According to HSE06-D3(BJ)//r2SCAN+rVV10, the reaction PH* → P* + H* (decomposition of an adsorbed fragment; the group's H moves to a surface Ge atom that is bonded to its site) bridging neighbouring atoms of two dimers in one row (Ge and Ge) on otherwise clean Ge(001)-2×1 (2.56 nm² cell) (remark: not checked against measurements; other bonds change too; the surface rearranged as it relaxed) has a reaction energy, E(products) − E(reactants) of 0.16 eV.
According to HSE06-D3(BJ)//r2SCAN+rVV10, the etch step *HfBr + HBr(g) → *HfBr-Br + H (on 1 O), where Br is shared with Hf (HBr splitting its H-Br bond; once the site has reacted with 1 HBr) on bare (-111) surface of monoclinic HfO2 (in-plane supercell area: 1.31 nm2) (remark: not checked against measurements; other bonds change too; the product isn't quite the equation's) has a reaction energy from the separated reactants to the product of -1.11 eV.
At the RPBE//rev-vdW-DF2 level, the reaction Hf(CH3O)(CH3)* → Hf(CH3O)* + CH3* on Si-terminated HfSi(210) (axes b < c < a) (remark: this method puts whole depositions too far uphill) shows a Δ_rE for separately adsorbed species of 1.25 eV.
At the r2SCAN+rVV10 level, the ligand transfer F* + B(NMe2)3 → NMe2* + BF(NMe2)2, which hands NMe2 to a top Zn atom (originally bonded to 4 F and 1 O) on fluorinated (10-10)-oriented wurtzite ZnO, fluorine areal density 11.9×10¹⁴ cm⁻² (in-plane supercell area: 1.34 nm2) (remark: not checked against measurements; other bonds change too; the product has a lower form; the surface is metastable, as it has a lower form) shows an E_rxn, isolated reactants to isolated products of 0.08 eV and a desorption energy of the volatile product of 1.21 eV.
According to RPBE//rev-vdW-DF2, the reaction Hf(CH3)(NH3)Cp2* → Hf(CH3)Cp2* + NH3* on Hf/N-terminated HfN(100) (remark: this method puts whole depositions too far uphill) has a Δ_rE for separately adsorbed species of -0.49 eV.
At the RPBE//rev-vdW-DF2 level, ZrI* dissociation to Zr* + I* on Al-terminated ZrAl3(110) (D0₂₃ structure) (remark: this method puts whole depositions too far uphill) shows a Δ_rE for separately adsorbed species of 0.69 eV.
According to optB88-vdW//rev-vdW-DF2, SiHF(ads) → SiH(ads) + F(ads) on the Ir(100) surface (remark: not checked against measurements) has a Δ_rE for separately adsorbed species of 0.29 eV.
According to PBE0-D3(BJ) on r2SCAN+rVV10 geometries, the reaction Zn-O + NH3 → Zn-NH2 + H-O of one molecule with one Zn-O bond in ZnSnO3 glass (one typical site with d(Zn–O) = 2.09 Å, CN(attacked Zn) = 4 O, CN(leaving O) = 2 Sn + 1 Zn, angles at O = 95° and 140° to this bond) (remark: the same calculation in r2SCAN+rVV10 missed its lab check on reaction energies; a learned potential made the glass; other bonds change too; the search is unsure in glasses with a metal) has a ΔE_r with respect to the isolated gas molecule and the empty glass host (exothermic if < 0) of 1.03 eV.
At the r2SCAN+rVV10//rev-vdW-DF2 level, the surface reaction CH3C(CH3)N* → CH3C(CH2)N* + H* over η2-CuAl(001) (Al/Cu termination, b < c < a setting) (remark: not checked against measurements) shows a Δ_rE for separately adsorbed species of 0.05 eV.
According to r2SCAN on r2SCAN+rVV10 geometries, the reaction Si-C + HCl → Si-Cl + H-C of one molecule with one Si-C bond in hydrogenated a-SiC containing 42 atom % H (Si40C44H60 supercell) (lowest among the bonds of this kind examined) (remark: the same calculation in r2SCAN+rVV10 missed its lab check on reaction energies; the glass is a bond-switching model) has a ΔE_r with respect to the isolated gas molecule and the empty glass host (exothermic if < 0) of -1.33 eV.
At the optB88-vdW//rev-vdW-DF2 level, the reaction Si3H8* → SiH3SiH2* + SiH3* on Si/Ti-terminated C54-TiSi2(131) (axes a < b < c) (remark: not checked against measurements; an adsorbate has partly split) shows a Δ_rE for separately adsorbed species of -1.31 eV.
At the HSE06-D3(BJ)//r2SCAN+rVV10 level, the etch step (*Ge)(*Si)(*SiCl)GeCl + H(g) → (*Ge)(*SiCl)GeHCl + *Si• (H• breaking the Ge-Si back bond, from the Ge side) on (2×1)-reconstructed Si0.5Ge0.5(100) surface with each dimer atom terminated by one chlorine atom (at a site with one Ge that starts bonded to Cl at 2.16, Si at 2.41, Si at 2.47 and Ge at 2.44 Å, whose 2.41 Å bond breaks, 1.22 nm² cell) (remark: not checked against measurements; one random arrangement of the alloy; other bonds change too) shows a reaction energy from separated reactants to product of -0.77 eV.
At the optB88-vdW//rev-vdW-DF2 level, the reaction Al(C2H5)3Cl* + NiCl* → Al(C2H5)2Cl* + Ni(C2H5)Cl* on Al-terminated Ni2Al3(10-11) (remark: this method puts whole depositions too far uphill) shows a Δ_rE for separately adsorbed species of -0.35 eV.
At the RPBE//r2SCAN+rVV10 level, the reaction O-H* + O-TiCl3* → (O)2TiCl2* + HCl (later ligand exchange; following O-H* + TiCl4 → O-TiCl3* + HCl; the grafted Ti is bonded to two O and one OH of the surface) on amorphous Ta2O5 with a surface OH concentration of 4.7 per nm² (1.27 nm² simulation cell) (remark: not checked against measurements; may be largely strain; one patch of a glass that a learned potential made) shows a reaction energy including product desorption of -0.21 eV, an energy change of reaction up to the adsorbed products of -0.20 eV and a desorption energy of the gas-phase product of -0.01 eV.
According to optB88-vdW//rev-vdW-DF2, the reaction AlH2(Me-amd)* → AlH(Me-amd)* + H* on Al/Cu-terminated θ-CuAl2(101) (Me-amd: N,N'-dimethylacetamidinate) (remark: this method puts whole depositions too far uphill) has a Δ_rE for separately adsorbed species of -0.09 eV.
According to r2SCAN+rVV10//rev-vdW-DF2, SiHI(ads) → SiI(ads) + H(ads) on tetragonal MoSi2(110) (Mo/Si termination) (remark: not checked against measurements) has a Δ_rE for separately adsorbed species of -0.15 eV.